compound, space group, case, theory, remark, result, experiment
SnSSe, C2/m, -, HSE06+D3(BJ), -, calculated smallest direct gap 1.852 eV, -
HfOs₄Zn₂Ge, P4/mmm, -, HSE06, -, energy of formation 0.01 eV/atom, -
HfZrB, P2₁/m, "P21/m ordered phase, 54% dissimilar pairs", PBEsol, -, energy of formation -0.52 eV/atom, -
C₄H₁₄Cl₂CoN₂O₆, P2₁/c, -, WC, doubtful, hole mass (harmonic mean over directions) 6.444 m_e, -
Ta2AuAg, Pmma, -, r2SCAN, -, volume 17.6 Å³/atom, -
ordered Hf₀.₅Zr₀.₂₅Ti₀.₂₅O₂, P4̄2m, +0.5% biaxial strain parallel to (001), r2SCAN, doubtful, hole mass (harmonic mean over directions) 2.672 m_e, -
SrMg₂P₂, I4/mmm, -, RPA@r²SCAN, -, energy of formation -1.02 eV/atom, -
ZrNbGaC, P-6m2, P-6m2 order with 0% unlike pairs, PBEsol, -, volume 15.3 Å³/atom, -
Rb₂PbSb₂, Ibam, -, r2SCAN, -, elastic Debye temperature 98.59 K, -
Au₂ZnGa₃, Pn3̄m, -, PBEsol+D3(BJ), doubtful: it includes the strain energy of another functional's geometry, energy of formation -0.17 eV/atom, -
NdCo₂Cd, Pmma, -, MACE-MPA-0 (machine-learned potential), -, volume 19.0 Å³/atom, -
Ni₃Zn₃Ga₂, Pmmm, -, HSEsol, -, bulk modulus 149 GPa, -
Ti₃Pd₅, P4/mmm, uniaxial [100] strain of -2.4%, EAM (force field), -, "energy relative to the unstrained cell 0.244 meV/atom; uniaxial stress, positive in tension -0.160 GPa", -
M'-lutetium tantalate, P2/c, +1.5% biaxial strain parallel to (010), SCAN, -, hole mass (harmonic mean over directions) 1.625 m_e, -
rhombohedral perovskite lanthanum aluminum oxide, -, -, r2SCAN, -, lattice constant a 5.364 Å; lattice constant c 13.10 Å; density 6.530 g/cm³; mean distance to the nearest neighbour 2.025 Å, "a = 3.79 Å (rhombohedrally distorted perovskite, pseudo-cubic cell), density 6.51 g/cm³ (rhombohedral perovskite)"
ordered Mg₀.₂Hg₀.₄Zn₀.₄Se, I4̄m2, -, HSE06, -, volume 26.2 Å³/atom, -
NaCu₂VTe₄, P4̄2m, -, SCAN, -, calculated smallest direct gap 0.789 eV, -
ordered MgMnS₁.₅Se₀.₅, R3̄m, -, PBEsol, not the ground state, density of states within about 0.2 eV of the Fermi level 0.348 states/eV per atom; spin polarisation near the Fermi level 36.74 %; largest spin moment on one atom 4.155 μB, -
BaAgGa₆, P4/mmm, -, PBEsol, -, energy of formation -0.32 eV/atom, -
LaLiCdAs₂, P3m1, "under biaxial strain of +1.5% in the (0001) plane, other dimensions fixed", LDA, -, hole mass (harmonic mean over directions) 0.224 m_e, -
SnY₄S₇, P3̄m1, P = 1.5 GPa, r²SCAN+rVV10, -, lattice constant a 3.989 Å; lattice constant c 21.19 Å; density 3.975 g/cm³; mean distance to the nearest neighbour 2.701 Å; shortest distance from S to its first shell of neighbours 2.606 Å; longest distance from S to its first shell of neighbours 2.904 Å, -
CuScSe₂, P3m1, -, HSE06, -, mean electron mass 0.69 m_e, -
Zr₆NiSe₂, P6̄2m, -, r2SCAN, -, volume 19.5 Å³/atom, -
AuNiCo₆In₄, P3m1, -, MACE-MPA-0 (machine-learned potential), without LO-TO splitting, top optical phonon 217 cm-1, -